Calculated properties

formula & space group & system & method & result \\
\hline
Ti$_{5}$Cu & #65 & - & PBEsol & Debye temperature derived from elastic moduli 328.9 K \\
VSn$_{3}$SSe$_{7}$ & #8 & 2D slab, 2 layers & BEEF-vdW & magnetic moment per atom 0.05 μB per atom \\
FrNiBr$_{3}$ & #194 & neutral francium vacancy, 30-atom cell & PBEsol & net spin magnetization integrated over the cell 11 Bohr magnetons; largest on-site spin moment 1.248 Bohr magnetons \\
NiSnBi & - & (11$\bar{2}$0) slab, about 8 Å thick (on the ordered crystal's own axes) & optPBE-vdW & work function φ 4.49 eV \\